First-principles data

Q: What does DD-r2SCAN give for Os on Hf's site in monoclinic HfO2 [P21/c] (net spin 1 μB at charge -1 and 0 μB at charge -2)?
A: The mass-weighted displacement ΔQ between the charge states (-1/-2) is 3.65 amu^½ Å and the largest displacement of an atom between the charge states (-1/-2) is 0.19 Å.

Q: What does r2SCAN with spin–orbit coupling + Boltzmann transport with a constant relaxation time give for intermetallic CoGa3 [P42/mnm] (relaxed using the r2SCAN functional) (remark: the same calculation in r2SCAN missed its lab check on Hall coefficients for a constant mean free path; the mean Hall coefficient's sign depends on the scattering that is assumed)?
A: The ordinary weak-field Hall coefficient at 295 K (negative if electron-like) (field along a) is 0.574 ×10⁻¹⁰ m³/C, the ordinary weak-field Hall coefficient at 295 K (negative if electron-like) (field along c) is -12.6 ×10⁻¹⁰ m³/C and the ordinary weak-field Hall coefficient at 295 K (negative if electron-like) (averaged over directions) is -3.81 ×10⁻¹⁰ m³/C.